Calculated properties

## CuRh5 (Cm, #8)
r2SCAN results
orbital-resolved DOS at E_F for Rh 4d (eV⁻¹ per Rh atom): 1.51
orbital-resolved DOS at E_F for Cu 3d (eV⁻¹ per Cu atom): 0.43

## GaS2Sc6Se3 (C2/m, #12)
r2SCAN results
orbital-resolved DOS at E_F for Sc 3d (eV⁻¹ per Sc atom): 0.80
orbital-resolved DOS at E_F for Ga 4s (eV⁻¹ per Ga atom): 0.005
orbital-resolved DOS at E_F for Ga 4p (eV⁻¹ per Ga atom): 0.37
orbital-resolved DOS at E_F for Se 4p (eV⁻¹ per Se atom): 0.077
orbital-resolved DOS at E_F for S 3p (eV⁻¹ per S atom): 0.046

## alpha-Zr (P63/mmc)
r2SCAN results
orbital-resolved DOS at E_F for Zr 4d (eV⁻¹ per Zr atom): 0.68

## LaMnNiP2 (I-4m2)
r2SCAN results
orbital-resolved DOS at E_F for La 5d (eV⁻¹ per La atom): 0.36
orbital-resolved DOS at E_F for La 4f (eV⁻¹ per La atom): 0.084
orbital-resolved DOS at E_F for Mn 3d (eV⁻¹ per Mn atom): 0.24
orbital-resolved DOS at E_F for Ni 3d (eV⁻¹ per Ni atom): 0.41
orbital-resolved DOS at E_F for P 3p (eV⁻¹ per P atom): 0.22

## Rh2SrZn3 (P6/mmm, #191)
r2SCAN results
orbital-resolved DOS at E_F for Sr 4d (eV⁻¹ per Sr atom): 0.15
orbital-resolved DOS at E_F for Rh 4d (eV⁻¹ per Rh atom): 0.34
orbital-resolved DOS at E_F for Zn 3d (eV⁻¹ per Zn atom): 0.007

## BaSr (P63/mmc, #194)
r2SCAN results
orbital-resolved DOS at E_F for Ba 5d (eV⁻¹ per Ba atom): 0.84
orbital-resolved DOS at E_F for Sr 4d (eV⁻¹ per Sr atom): 0.50

## CaIrMg (P-62m, #189)
r2SCAN results
orbital-resolved DOS at E_F for Ca 3d (eV⁻¹ per Ca atom): 0.27
orbital-resolved DOS at E_F for Ir 5d (eV⁻¹ per Ir atom): 0.41

## V5W2Cr2 (P-1)
r2SCAN results
orbital-resolved DOS at E_F for V 3d (eV⁻¹ per V atom): 0.98
orbital-resolved DOS at E_F for W 5d (eV⁻¹ per W atom): 0.38
orbital-resolved DOS at E_F for Cr 3d (eV⁻¹ per Cr atom): 0.56